Simulation summary

With HSE06 + spin-orbit coupling, we obtain for InAs/ZnSeTe (93.75% Te), (110) orientation, at the in-plane lattice constant of InAs (remark: this method failed a lab check: barrier for electrons) an electron barrier from the first layer into the second of 1.429 eV.

With HSE06 + spin-orbit coupling, we obtain for ZnSe0.875Te0.125/AlP0.875Sb0.125 on Ge(110) (remark: this method failed a lab check: barrier for electrons) an electron barrier from the first layer into the second of -0.131 eV.

With HSE06 + spin-orbit coupling, we obtain for In<sub>0.125</sub>Ga<sub>0.875</sub>As<sub>0.75</sub>Sb<sub>0.25</sub>/MgSTe (43.75% Te), (110) orientation, at the in-plane lattice constant of InP (remark: this method failed a lab check: barrier for electrons) an electron barrier from the first layer into the second of 1.030 eV.

With HSE06 + spin-orbit coupling, we obtain for InAsP (25% P)/InAs, (001) orientation, at the in-plane lattice constant of GaSb an electron barrier from the first layer into the second of -0.120 eV, a hole barrier from the first layer into the second of -0.052 eV, a calculated first layer's gap of 0.435 eV and a calculated second layer's gap of 0.263 eV.

With a dielectric-dependent hybrid + spin-orbit coupling, we obtain for β-Ga2O3/β-Al0.75In0.5Ga0.75O3 on β-Al0.75In0.5Ga0.75O3(010) an electron barrier from the first layer into the second of 0.065 eV, a calculated first layer's gap of 4.866 eV and a calculated second layer's gap of 4.952 eV.

Calculations on β-AlIn<sub>0.25</sub>Ga<sub>0.75</sub>O<sub>3</sub>/β-(Al<sub>0.125</sub>Ga<sub>0.875</sub>)<sub>2</sub>O<sub>3</sub>, (−201) orientation, at the in-plane lattice constant of β-Al<sub>1.25</sub>Ga<sub>0.75</sub>O<sub>3</sub> with a dielectric-dependent hybrid + spin-orbit coupling yield an electron barrier from the first layer into the second of -0.374 eV, a calculated first layer's gap of 5.856 eV and a calculated second layer's gap of 5.501 eV.

With HSE06 + spin-orbit coupling, we obtain for In<sub>0.75</sub>Ga<sub>0.25</sub>As<sub>0.875</sub>Sb<sub>0.125</sub>/AlGaSb (56.25% Al), (001) orientation, at the in-plane lattice constant of GaSb an electron barrier from the first layer into the second of 1.302 eV, a hole barrier from the first layer into the second of -0.195 eV, a calculated first layer's gap of 0.125 eV and a calculated second layer's gap of 1.232 eV.

Calculations on ZnS0.5Te0.5/Cd0.6875Mg0.3125S on ZnSe0.5Te0.5(001) with HSE06 + spin-orbit coupling yield an electron barrier from the first layer into the second of -0.664 eV, a hole barrier from the first layer into the second of 1.228 eV, a calculated first layer's gap of 2.085 eV and a calculated second layer's gap of 2.649 eV.

With HSE06 + spin-orbit coupling, we obtain for AlN/Al0.4375Ga0.5625N on AlN(10−10) an electron barrier from the first layer into the second of -0.783 eV, a calculated first layer's gap of 5.635 eV and a calculated second layer's gap of 4.329 eV.

Calculations on CdSe0.0625Te0.9375/InAs0.125Sb0.875 on InAs0.125Sb0.875(110) with HSE06 + spin-orbit coupling (remark: a layer has next to no gap; this method failed a lab check: barrier for electrons) yield an electron barrier from the first layer into the second of -0.560 eV.

Calculations on SiGe (34.375% Ge)/SiGe (9.375% Ge), (001) orientation, at the in-plane lattice constant of Si with HSE06 + spin-orbit coupling yield an electron barrier from the first layer into the second of -0.088 eV, a hole barrier from the first layer into the second of 0.258 eV, a calculated first layer's gap of 0.875 eV and a calculated second layer's gap of 1.046 eV.

With HSE06 + spin-orbit coupling, we obtain for GaSb/InGaAs (75% In), (001) orientation, at the in-plane lattice constant of Al<sub>0.3125</sub>Ga<sub>0.6875</sub>Sb an electron barrier from the first layer into the second of -0.858 eV, a hole barrier from the first layer into the second of 0.460 eV, a calculated first layer's gap of 0.557 eV and a calculated second layer's gap of 0.159 eV.

Calculations on Al0.75Ga0.25P/Al0.5625Ga0.4375P on GaP(001) with HSE06 + spin-orbit coupling yield an electron barrier from the first layer into the second of 0.111 eV, a hole barrier from the first layer into the second of -0.106 eV, a calculated first layer's gap of 2.206 eV and a calculated second layer's gap of 2.211 eV.

Calculations on GaSb/HgMgSe (12.5% Hg), (110) orientation, at the in-plane lattice constant of GaSb with HSE06 + spin-orbit coupling (remark: this method failed a lab check: barrier for electrons) yield an electron barrier from the first layer into the second of -0.217 eV.

Calculations on In<sub>0.375</sub>Al<sub>0.25</sub>Ga<sub>0.375</sub>Sb/Al<sub>0.25</sub>Ga<sub>0.75</sub>As<sub>0.125</sub>Sb<sub>0.875</sub>, (001) orientation, at the in-plane lattice constant of InAs<sub>0.875</sub>Sb<sub>0.125</sub> with HSE06 + spin-orbit coupling yield an electron barrier from the first layer into the second of -0.071 eV, a hole barrier from the first layer into the second of 0.114 eV, a calculated first layer's gap of 0.686 eV and a calculated second layer's gap of 0.728 eV.

With a dielectric-dependent hybrid + spin-orbit coupling, we obtain for β-Al0.75In0.25GaO3/β-AlGaO3 on β-Ga2O3(001) an electron barrier from the first layer into the second of 0.484 eV, a calculated first layer's gap of 5.496 eV and a calculated second layer's gap of 6.044 eV.